{"formula": "gaseous AsH2(hmds)⁺", "case": "doublet, cation of: (bis(trimethylsilyl)amino)arsine", "xc": "ωB97X-D3(BJ)", "Hirshfeld atomic charge of As [e]": 0.42, "Hirshfeld charge on each terminal H atom bonded to the central As [e]": 0.05, "ligand charge (Hirshfeld), bis(trimethylsilyl)amide [e]": 0.48, "As Hirshfeld spin population": 0.35, "Hirshfeld spin population on each terminal H atom bonded to the central As": 0.05, "Hirshfeld spin population on the bis(trimethylsilyl)amido ligand": 0.55}